DFT results

- MgScInS4 (space group Imma), Te_{S} (next to 1 In, 1 Mg and 2 Sc), site fraction 1/16: BLYP (remark: doubtful: it includes the strain energy of another functional's geometry) substitution energy E_sub 1.40 eV
- TaNb2Ru5 (100) (space group Pbam), slab thickness = 8.1 Å: r2SCAN+SOC theoretical bandgap 0.00 eV
- YCu4As2 (space group P4_2/mnm): PBEsol DOS near E_F (about ±0.4 eV) 0.272 states/eV per atom, G_H 48.21 GPa, Hill-averaged Young's modulus 127.8 GPa, c11 169.8 GPa, c12 106.4 GPa, c13 85.15 GPa
- Hf2GeAs3 (space group P-4m2), neutral Ge_{As} (8-fold site), calculated in a cell of 24 atoms: r²SCAN DOS near E_F (about ±0.4 eV) 0.292 states/eV per atom
- Pt2NiCu3 (space group C2/m): HSE12s theoretical bandgap 0.00 eV
- NbW5Mo4 (110) (space group P4/mmm), slab thickness = 4.5 Å: r²SCAN workfunction 4.57 eV
- Ti3Zn2Ga (100) (space group Cmmm), slab thickness = 5.9 Å: r2SCAN+SOC DOS near E_F (about ±0.2 eV) 1.167 states/eV per atom
- VPd3 (0001) (space group P6_3/mmc), slab thickness = 8.8 Å: r²SCAN surface energy per unit area 1.64 J m-2
- MgZrIn6 (space group P4/mmm), Cu_{Mg}, site fraction 1/4: r²SCAN DOS near E_F (about ±0.4 eV) 0.426 states/eV per atom
- AuAg2Sn (space group I-4m2): MS-PBEl (remark: doubtful: it includes the strain energy of another functional's geometry) ΔE_f -0.08 eV atom⁻¹
- 9R-BaSiO3: SCAN+rVV10 atomic volume 11.7 Å³/atom
- MnCoO4 (space group Imma), (110) surface, 6.0 Å film: r²SCAN net spin moment 0.89 Bohr magnetons per atom